- MnCoB2 in Pmc2_1, no. 26, at a pressure of 6 GPa: PET-OMat-S (machine-learned potential) average volume per atom 7.9 Å³ per atom